formula; symmetry; case; theory; remark; result
Hf2V3Co; No. 166; -; r²SCAN; -; DOS near EF (about ±0.2 eV) 0.636 states/eV per atom
Pt7Mg; Fm-3m; -; r²SCAN; doubtful; DOS near EF (about ±0.2 eV) 0.998 states/eV per atom
MnP-type PdSi; No. 62; biaxially strained by -3% in the (001) plane; optB88-vdW; -; "DOS near EF (about ±0.2 eV) 0.293 states/eV per atom; strain energy 16.23 meV per atom; mean biaxial stress (tension positive) -5.789 GPa"
Pd3Cu2Ge; No. 65; [010] axis strained uniaxially by -3%; GGA-PBEsol; -; "DOS near EF (about ±0.2 eV) 0.257 states/eV per atom; strain energy 4.560 meV per atom; uniaxial stress σ (positive in tension) -3.555 GPa"
Bi2Se2Te; I4/mmm; -; HSE; -; DOS near EF (about ±0.2 eV) 0.270 states/eV per atom
Ta7Ir; Pm-3; -; DFT-LDA; -; DOS near EF (about ±0.2 eV) 0.844 states/eV per atom
TiMoC; R-3m; -; r²SCAN; -; "DOS near EF (about ±0.2 eV) 0.814 states/eV per atom; Drude plasma energy ħω_p averaged over directions 3.361 eV; unscreened plasma energy in the basal plane 3.751 eV; Drude plasma frequency for light polarized along c 2.398 eV; orientationally averaged ρλ figure of merit 12.76 10⁻¹⁶ Ω m²; resistivity–mean free path product in the basal plane 10.62 10⁻¹⁶ Ω m²"
ScGaB2N4; No. 65; -; GGA-PBEsol; -; DOS near EF (about ±0.2 eV) 0.160 states/eV per atom
ZrVGa; No. 129; with the lattice vectors of ZrVSi; OFR2; -; DOS near EF (about ±0.2 eV) 0.871 states/eV per atom
ZrAuAl; No. 194; [11-20] axis strained uniaxially by -1.5%; LAK; -; DOS near EF (about ±0.2 eV) 0.545 states/eV per atom
Ti4WCo3; No. 123; -; rVV10; -; DOS near EF (about ±0.2 eV) 1.021 states/eV per atom
Mo3Ru; P4/mmm; on the lattice of Ta3Ru; revTPSS; -; "DOS near EF (about ±0.2 eV) 1.288 states/eV per atom; mean Fermi speed 3.094 10⁵ m/s"
MgScAu2Si2; No. 187; -; vdW-DF-cx; -; DOS near EF (about ±0.2 eV) 0.347 states/eV per atom
La2CaAl; No. 123; -; PBEsol+SOC; -; "DOS near EF (about ±0.2 eV) 1.568 states/eV per atom; mean Fermi speed 2.262 10⁵ m/s"
beta-Ta2H; -; -; SOGGA; -; "DOS near EF (about ±0.2 eV) 0.498 states/eV per atom; mean Fermi speed 5.454 10⁵ m/s; Drude plasma energy ħω_p averaged over directions 6.117 eV; orientationally averaged ρλ figure of merit 8.557 10⁻¹⁶ Ω m²"
HfZrS3Te; No. 156; biaxially strained by -0.75% in the (0001) plane; r²SCAN+D3(BJ); -; "DOS near EF (about ±0.2 eV) 0.198 states/eV per atom; strain energy 1.278 meV per atom; mean biaxial stress (tension positive) -1.038 GPa"
CoNi5; No. 123; -; HSE03; -; "DOS near EF (about ±0.2 eV) 0.425 states/eV per atom; spin polarisation near the Fermi level -54.86 %; maximum atom-resolved spin moment 2.207 Bohr magnetons"
InP; No. 225; with the lattice vectors of ScP; TM; -; "DOS near EF (about ±0.2 eV) 0.450 states/eV per atom; mean Fermi speed 7.358 10⁵ m/s"
ZrTi3Ge2; No. 107; -; r²SCAN; -; DOS near EF (about ±0.2 eV) 0.956 states/eV per atom
CuNb2Sb3; No. 115; [001] axis strained uniaxially by +1.5%; rev-vdW-DF2; -; "DOS near EF (about ±0.2 eV) 0.627 states/eV per atom; strain energy 2.483 meV per atom; uniaxial stress σ (positive in tension) 2.585 GPa"
SrMg2Pd; No. 160; -; WC; -; "DOS near EF (about ±0.2 eV) 0.574 states/eV per atom; mean Fermi speed 6.080 10⁵ m/s"
RbF2; I4/mmm; on the lattice of CsF2; HSE; -; "DOS near EF (about ±0.2 eV) 0.977 states/eV per atom; mean Fermi speed 2.185 10⁵ m/s"
HfZr2VN4; No. 156; -; r²SCAN+SOC; -; DOS near EF (about ±0.2 eV) 0.509 states/eV per atom
EuAg3Ga; No. 107; -; GGA-PBEsol; -; "DOS near EF (about ±0.2 eV) 0.993 states/eV per atom; spin polarisation near the Fermi level 55.78 %; maximum atom-resolved spin moment 6.802 Bohr magnetons"
HfRhNiCu; No. 47; biaxially strained by -1.6% in the (001) plane; DFT-LDA; -; "DOS near EF (about ±0.2 eV) 0.235 states/eV per atom; mean Fermi speed 3.283 10⁵ m/s; strain energy 7.072 meV per atom; mean biaxial stress (tension positive) -5.529 GPa"
Mg4IrCu; No. 97; -; BEEF-vdW; -; "DOS near EF (about ±0.2 eV) 0.238 states/eV per atom; Drude plasma energy ħω_p averaged over directions 2.568 eV; unscreened plasma energy in the basal plane 2.626 eV; Drude plasma frequency for light polarized along c 2.447 eV; orientationally averaged ρλ figure of merit 38.97 10⁻¹⁶ Ω m²; resistivity–mean free path product in the basal plane 34.89 10⁻¹⁶ Ω m²"
TiZrIn; No. 107; with the lattice vectors of ScZrIn; HISS; -; "DOS near EF (about ±0.2 eV) 0.552 states/eV per atom; mean Fermi speed 4.476 10⁵ m/s"
ScPtNiCu; No. 47; -; mBEEF; -; "DOS near EF (about ±0.2 eV) 0.230 states/eV per atom; mean Fermi speed 4.208 10⁵ m/s"
MgVGe; No. 129; pressure: 2 GPa; DFT-LDA; -; DOS near EF (about ±0.2 eV) 0.502 states/eV per atom
V2CSn MAX phase; -; -; SCAN; -; DOS near EF (about ±0.2 eV) 0.662 states/eV per atom
Ba4As; No. 221; -; GGA-PBEsol; -; "DOS near EF (about ±0.2 eV) 1.419 states/eV per atom; Hill shear modulus 9.17 GPa; VRH Young's modulus 23.33 GPa; C11 40.20 GPa; C12 5.49 GPa; C44 5.81 GPa"
TaW3Mo4; No. 25; -; HSE; -; DOS near EF (about ±0.2 eV) 0.386 states/eV per atom